Simulation summary

1. Ca3Ga2N4 (space group No. 15): r²SCAN net spin moment 0.00 Bohr magnetons per atom
2. silicon (001) face modified by adding 2 Br and 1 H and removing 2 Si (structure no. 944186): r²SCAN energy relative to the starting structure -3.29 eV
3. ordered Ba0.25Sr0.75Al2 (space group No. 25): r²SCAN formation energy per atom -0.29 eV/atom
4. K2AgYBr6 (space group No. 14): r2SCAN+rVV10 calculated density 4.02 g/cm³, formation energy ΔE_cp relative to the most competing phases 17 meV atom⁻¹, atomisation energy per atom 3.58 eV/atom
5. PrMg2 (space group No. 139): r²SCAN (remark: 4f levels left out) calculated E_g 0.00 eV
6. HgZnSeS (space group No. 156): r2SCAN+rVV10 calculated density 6.54 g/cm³, formation energy ΔE_cp relative to the most competing phases 89 meV atom⁻¹, atomisation energy per atom 2.58 eV/atom
7. CaPt (space group Pm-3m), (110) surface: PBE γ_surf 0.77 J m-2
8. germanium(IV) sulfide (GeS2) (space group No. 137), (001) face: band alignment in G0W0 (on r2SCAN's bands) G0W0 ionization potential 7.00 eV, G0W0 electron affinity 4.26 eV
9. TiP2 (space group Pnma), (210) surface: learned potential, on a structure that it relaxed and DFT didn't adsorption energy of atomic hydrogen with the structure optimized and evaluated by a machine-learning potential 0.04 eV, MLIP adsorption energy of OH (MLIP-relaxed structure) -0.90 eV, hydrogen adsorption energy minus OH adsorption energy, relaxed and evaluated with a machine-learning interatomic potential 0.95 eV
10. crystal of silicon grown at 1200 °C with gallium impurities at a density of 10^19.78 cm⁻³: VASP (PBEsol with hybrid band edges) log₁₀ of the hole density in cm⁻³ 19.78, common logarithm of the solubility per cubic centimeter 20.04, supersaturation in energy terms -0.148 eV
11. AcZrTa5W3 (space group No. 129): r²SCAN formation energy per atom 0.02 eV/atom
12. LiZnAsO4 (space group No. 146): r2SCAN+U, scaled to measurement r2SCAN+U-derived photon energy of Mn(II) emission 2.46 eV